DFT results

Li7N2I [Fd-3m]
functional: r2SCAN meta-GGA
net magnetic moment: 0.0 μB per atom